4H-SiC, defect pair of silicon on the carbon site and a carbon monovacancy, 4H polytype, -1 charge state, C1 symmetry
functional: HSE06 at r2SCAN's lattice
average distance between the defect Si atom and 4 neighboring Si atoms: 2.191 Å